PET-OMat-S+D3(BJ) (machine-learned potential) predicts that Sb$_{2}$Se$_{2}$Te in R-3m (-1% [11-20] uniaxial strain) has a lowest zone-center optical phonon frequency (negative if imaginary) of 61.84 1/cm.
r2SCAN+rVV10 predicts that Ca$_{2}$Cl$_{2}$SiSr in Immm has a V/N of 28 Å³ per atom.